Computed values

When gaseous HfCl3(OH)⁺ (doublet, cation of: trichloro(hydroxo)hafnium) is calculated with ωB97X-D3(BJ), the shortest Hf-Cl distance (center to ligand) is 2.283 Å, the longest Hf-Cl distance (center to ligand) is 2.414 Å, the Hf-O distance is 1.857 Å, the smallest Cl-Hf-Cl angle is 67 degrees, the largest Cl-Hf-Cl angle is 117 degrees and the Cl-Hf-O angle is 116 degrees. We ran ωB97X-D3(BJ) on gaseous HfCl3(NHtBu) (name: (tert-butylamido)trichlorohafnium) and found that its shortest Hf-Cl distance (center to ligand) is 2.332 Å, its longest Hf-Cl distance (center to ligand) is 2.349 Å, its Hf-N distance is 1.990 Å, its Cl-Hf-Cl angle is 110 degrees, its smallest Cl-Hf-N angle is 104 degrees and its largest Cl-Hf-N angle is 111 degrees. We ran ωB97X-D3(BJ) on gaseous HfCl4(OH2)⁺ (doublet, cation of: aquatetrachlorohafnium) and found that its shortest Hf-Cl distance (center to ligand) is 2.275 Å, its longest Hf-Cl distance (center to ligand) is 2.458 Å, its Hf-O distance is 2.210 Å, its smallest Cl-Hf-Cl angle is 64 degrees, its largest Cl-Hf-Cl angle is 130 degrees and its smallest Cl-Hf-O angle is 84 degrees. When gaseous HfCl4(CO)⁺ (doublet, cation of: carbonyltetrachlorohafnium) is calculated with ωB97X-D3(BJ), the shortest Hf-Cl distance (center to ligand) is 2.275 Å, the longest Hf-Cl distance (center to ligand) is 2.441 Å, the Hf-C distance is 2.463 Å, the smallest C-Hf-Cl angle is 82 degrees, the largest C-Hf-Cl angle is 147 degrees and the smallest Cl-Hf-Cl angle is 65 degrees.